{"formula": "monoclinic Y2TiTe4", "sg": "C2/m, #12", "xc": "r²SCAN+rVV10", "n(Y 4d) per atom summed over filled states": 1.9, "n(Ti 3d) per atom summed over filled states": 2.8, "occupied Ti 3d band center relative to the valence band maximum [eV]": -1.55, "n(Te 5s) per atom summed over filled states": 1.7, "occupied Te 5s band center relative to the valence band maximum [eV]": -11.41, "n(Te 5p) per atom summed over filled states": 4.6}
{"formula": "rhombohedral Na3PtSc3O8", "sg": "R-3m, #166", "xc": "r²SCAN", "n(Pt 5d) per atom summed over filled states": 7.7, "occupied Pt 5d band center relative to the valence band maximum [eV]": -3.45, "n(Sc 3d) per atom summed over filled states": 1.2, "occupied Sc 3d band center relative to the valence band maximum [eV]": -3.12, "n(O 2p) per atom summed over filled states": 5.0, "occupied O 2p band center relative to the valence band maximum [eV]": -2.68}
{"formula": "NaMnVO4", "sg": "Pnma", "xc": "r²SCAN+U", "n(Mn 3d) per atom summed over filled states": 5.1, "occupied Mn 3d band center relative to the valence band maximum [eV]": -2.45, "n(V 3d) per atom summed over filled states": 3.0, "occupied V 3d band center relative to the valence band maximum [eV]": -4.36, "n(O 2p) per atom summed over filled states": 5.0, "occupied O 2p band center relative to the valence band maximum [eV]": -3.49}
{"formula": "monoclinic TlMgTiCl6", "sg": "Cc, #9", "xc": "r²SCAN+U+rVV10", "n(Tl 6s) per atom summed over filled states": 2.0, "occupied Tl 6s band center relative to the valence band maximum [eV]": -3.70, "n(Tl 6p) per atom summed over filled states": 0.7, "n(Ti 3d) per atom summed over filled states": 2.4, "occupied Ti 3d band center relative to the valence band maximum [eV]": -2.50, "n(Cl 3p) per atom summed over filled states": 5.6}
{"formula": "monoclinic Zn2FeTaO6", "sg": "P21/m, #11", "xc": "r²SCAN+U", "n(O 2p) per atom summed over filled states": 5.1, "occupied O 2p band center relative to the valence band maximum [eV]": -2.83}
{"formula": "rhombohedral HgGa2SnCl8", "sg": "R-3m, #166", "xc": "r²SCAN+rVV10", "n(Hg 5d) per atom summed over filled states": 10, "occupied Hg 5d band center relative to the valence band maximum [eV]": -3.67, "n(Ga 4s) per atom summed over filled states": 0.9, "occupied Ga 4s band center relative to the valence band maximum [eV]": -9.45, "n(Ga 4p) per atom summed over filled states": 1.5, "n(Sn 5s) per atom summed over filled states": 2.0}
{"formula": "La2CoZnIn", "sg": "P4/mmm", "xc": "r²SCAN", "n(La 5d) per atom summed over filled states": 2.4, "centroid of the occupied La 5d PDOS (EF = 0) [eV]": -1.96, "n(La 4f) per atom summed over filled states": 0.2, "centroid of the occupied La 4f PDOS (EF = 0) [eV]": -1.19, "n(Co 3d) per atom summed over filled states": 8.0, "centroid of the occupied Co 3d PDOS (EF = 0) [eV]": -1.72}
{"formula": "Cs3TlU2Se6", "sg": "C2/m", "xc": "r²SCAN+rVV10", "n(U 5f) per atom summed over filled states": 2.9, "occupied U 5f band center relative to the valence band maximum [eV]": -0.83, "n(Se 4p) per atom summed over filled states": 4.7, "occupied Se 4p band center relative to the valence band maximum [eV]": -2.35}
{"formula": "tetragonal MgNiPtGa", "sg": "I-4m2, #119", "xc": "r²SCAN", "n(Ni 3d) per atom summed over filled states": 9.0, "centroid of the occupied Ni 3d PDOS (EF = 0) [eV]": -1.86, "n(Pt 5d) per atom summed over filled states": 9.2, "centroid of the occupied Pt 5d PDOS (EF = 0) [eV]": -4.10, "n(Ga 4s) per atom summed over filled states": 1.3, "centroid of the occupied Ga 4s PDOS (EF = 0) [eV]": -7.56}
{"formula": "tetragonal Sr2Ir3PdGe4", "sg": "P-4m2, #115", "xc": "r²SCAN", "n(Ir 5d) per atom summed over filled states": 8.2, "centroid of the occupied Ir 5d PDOS (EF = 0) [eV]": -2.88, "n(Pd 4d) per atom summed over filled states": 9.3, "centroid of the occupied Pd 4d PDOS (EF = 0) [eV]": -3.74, "n(Ge 4s) per atom summed over filled states": 1.5, "centroid of the occupied Ge 4s PDOS (EF = 0) [eV]": -9.24}
{"formula": "Cs2KCr2Br7", "sg": "I4/mmm", "xc": "r²SCAN+U+rVV10", "n(Br 4p) per atom summed over filled states": 5.6, "centroid of the occupied Br 4p PDOS (EF = 0) [eV]": -3.36}
{"formula": "tetragonal La8NiIr5", "sg": "I-4, #82", "xc": "r²SCAN", "n(Ir 5d) per atom summed over filled states": 8.1, "centroid of the occupied Ir 5d PDOS (EF = 0) [eV]": -2.32}